| crystal | space group | functional | result |
|---|---|---|---|
| cubic Ca<sub>3</sub>Ni<sub>4</sub>Al<sub>4</sub> intermetallic | I-43m, cubic | DFT (r2SCAN) | orbital-resolved DOS at E<sub>F</sub> for Ca 3d (eV⁻¹ per Ca atom) 0.29; orbital-resolved DOS at E<sub>F</sub> for Ni 3d (eV⁻¹ per Ni atom) 0.32; orbital-resolved DOS at E<sub>F</sub> for Al 3p (eV⁻¹ per Al atom) 0.40 |
| ZrNb2Tc3 | P4/mmm | DFT (r2SCAN) | bulk resistivity times mean free path along the axis where the product is largest 14.2 ×10⁻¹⁶ Ω m² |
| tetragonal calcium copper silver germanide Ca<sub>2</sub>Cu<sub>3</sub>AgGe<sub>4</sub> | P-4m2, tetragonal | DFT (r2SCAN) | average Bader volume of Ca 13.8 Å^3; average Bader volume of Cu 16.1 Å^3; average Bader volume of Ag 20.1 Å^3; average Bader volume of Ge 21.1 Å^3 |
| monoclinic PbSbS<sub>2</sub>Cl | P2<sub>1</sub>/m, monoclinic | r2SCAN+rVV10 | hole DOS effective mass 3.2 m₀; effective density of states for holes at T = 300 K 1.4e+20 cm^-3; splitting of the top two valence bands 0.09 eV |
| rhombohedral cesium cerium cobalt chloride CsCeCo<sub>2</sub>Cl<sub>8</sub> | R-3, rhombohedral | r2SCAN+U+rVV10 shifted to the HSE06 gap | direct-transition absorption onset at α = 1 × 10⁴ cm⁻¹ 5.89 eV; calculated absorption onset energy minus bandgap 1.69 eV; direct-transition absorption onset at α = 10 × 10⁴ cm⁻¹ 6.46 eV; 589 nm absorption coefficient due to k-conserving transitions 0.00 per μm; ideal solar conversion efficiency of a 0.5 micron thick PV cell without phonon-assisted absorption 0.0 % |
| tetragonal RaPaO<sub>2</sub>N | P4/mmm, tetragonal | DFT (r2SCAN) | splitting of the top two valence bands 0.98 eV |
| HfAl8 | I4/mmm | DFT (r2SCAN) | shortest Al–Al bond length 2.82 angstrom; Hf–Al nearest-neighbor distance 2.87 angstrom |
| monoclinic SrAg<sub>3</sub>Ga<sub>9</sub> intermetallic | C2/m, monoclinic | DFT (r2SCAN) | average Bader volume of Sr 19.0 Å^3; average Bader volume of Ag 19.4 Å^3; average Bader volume of Ga 18.7 Å^3 |
| orthorhombic Ti<sub>3</sub>FeIr<sub>2</sub>GaAl<sub>2</sub> | Amm2, orthorhombic | DFT (r2SCAN) | Fe–Al nearest-neighbor distance 2.44 angstrom; Fe–Ga nearest-neighbor distance 2.45 angstrom; Ir–Al nearest-neighbor distance 2.55 angstrom; Ti–Ir nearest-neighbor distance 2.69 angstrom |
| monoclinic calcium ytterbium iron nitride CaYbFeN<sub>2</sub> | C2/m, monoclinic | DFT (r2SCAN) | cell volume per atom 15.0 Å³ per atom |
| triclinic C<sub>28</sub>H<sub>22</sub>N<sub>2</sub>O<sub>18</sub>Sm<sub>2</sub> | P-1, triclinic | r2SCAN+rVV10 | m<sub>e</sub>* 16.00 m₀ |
| triple perovskite NaBa<sub>3</sub>Ir<sub>2</sub>O<sub>9</sub> | P6<sub>3</sub>/mmc, hexagonal | r2SCAN shifted to the HSE06 gap | calculated absorption onset energy minus bandgap 0.09 eV; direct-transition absorption onset at α = 10 × 10⁴ cm⁻¹ 1.33 eV; 589 nm absorption coefficient due to k-conserving transitions 18 per μm; ideal solar conversion efficiency of a 0.5 micron thick PV cell without phonon-assisted absorption 29.5 % |
| monoclinic scandium oxide Sc<sub>5</sub>O | C2/c, monoclinic | DFT (r2SCAN) | mean Bader effective charge Q<sub>B</sub> of Sc 0.41 e; mean Bader effective charge Q<sub>B</sub> of O -1.62 e |
| tetragonal rubidium thallium tantalum sulfide Rb<sub>2</sub>TlTaS<sub>4</sub> | I-4, tetragonal | r2SCAN+rVV10 | principal EFG component V<sub>zz</sub> at the S site -1.30 ×10²¹ V/m²; η of the EFG at S 0.97; magnitude of C<sub>Q</sub>(S) 2.19 MHz; highest nuclear quadrupole resonance frequency of sulfur 1.26 MHz |
| hexagonal Cr<sub>4</sub>InGeC<sub>2</sub> | P-6m2, hexagonal | DFT (r2SCAN) | L* value 77; a* 1; yellowness (b*) 1; metric chroma C*<sub>ab</sub> 1 |
| Cs3KAg2As2 | Pm | r2SCAN+rVV10 | splitting of the top two valence bands 0.35 eV |
| rhombohedral La<sub>4</sub>ON<sub>2</sub> | R-3m, rhombohedral | hybrid DFT (HSE06) | calculated band gap 0.00 eV |
| Cs2(HF)(HF2)Cl | Fmm2 | r2SCAN shifted to the HSE06 gap | direct-transition absorption onset at α = 1 × 10⁴ cm⁻¹ 7.20 eV; calculated absorption onset energy minus bandgap 0.12 eV; direct-transition absorption onset at α = 10 × 10⁴ cm⁻¹ 8.36 eV; 589 nm absorption coefficient due to k-conserving transitions 0.00 per μm; ideal solar conversion efficiency of a 0.5 micron thick PV cell without phonon-assisted absorption 0.0 % |
| Cs4FeSe4 | P42/nmc | r2SCAN+rVV10 shifted to the HSE06 gap | refractive index at 589 nm (E ⊥ c) 2.83; refractive index n in the crystallographic c direction at λ = 589 nm 1.91 |
| tetragonal Hf<sub>4</sub>CuZn intermetallic | P4/mmm, tetragonal | DFT (r2SCAN) | D(E<sub>F</sub>) 0.57 per eV per atom |
| tetragonal cerium titanium germanide CeTiGe | I4/mmm, tetragonal | DFT (r2SCAN) | net spin moment 1.01 Bohr magnetons per atom |
| orthorhombic europium yttrium tantalum oxide Eu<sub>2</sub>YTaO<sub>7</sub> | Cmcm, orthorhombic | DFT (r2SCAN) | cell volume per atom 13.6 Å³ per atom |
| Hf2CoPdCu2Al2 | P-4m2 | DFT (r2SCAN) | net spin moment 0.00 Bohr magnetons per atom |
| rhombohedral LaNi<sub>4</sub>CuGa<sub>2</sub> intermetallic | R-3m, rhombohedral | DFT (r2SCAN) | unscreened free-electron (Drude) plasma energy 4.41 eV; smallest principal Drude plasma energy ħω_p 3.63 eV; lowest plasmon frequency 13.49 eV; −ε<sub>1</sub>/ε<sub>2</sub> at 633 nm 0.45; opaque-surface solar absorptance α<sub>sol</sub> 35 %; T<sub>vis</sub> of a 10 nm film 27 % |